* InGaSb₂ in P3m1, No. 156: DFT (PBE) formation energy -0.11 eV per atom
* BiVSe₄ in P2/m, No. 10: PBE+D3(BJ) formation energy -0.38 eV per atom
* Sn₂OH₂ in C2/m, No. 12: DFT-LDA (remark: doubtful: it includes the strain energy of another functional's geometry) formation energy -0.40 eV per atom
* Cu2CdZnO4 in Pm: r2SCAN meta-GGA formation energy -0.91 eV per atom
* PtNiGeSi in Pm, No. 6: PET-OMat-S (machine-learned potential) formation energy -0.47 eV per atom
* MnGeS₂ in Pmmm, No. 47: rSCAN (remark: doubtful: it includes the strain energy of another functional's geometry) formation energy -0.60 eV per atom
* ScVAs₂ in R-3m, No. 166: DFT (PBE) (remark: doubtful: it includes the strain energy of another functional's geometry) formation energy -0.78 eV per atom
* WSnS3Te in P3m1: r2SCAN+rVV10 (remark: doubtful: it includes the strain energy of another functional's geometry) formation energy -0.33 eV per atom
* CuSnO2 in P4mm: PBE+D3(BJ) formation energy -0.78 eV per atom
* LiCo₃C in Pm-3m, No. 221, spins ferromagnetic: DFT (PBEsol) formation energy 0.03 eV per atom
* Co₃Pd₃Ni₂ in Pmm2, No. 25: DFT (PBEsol) formation energy 0.06 eV per atom
* TaFe₆Si₆ in P6/mmm, No. 191: DFT (PBE) (remark: not the ground state) formation energy -0.40 eV per atom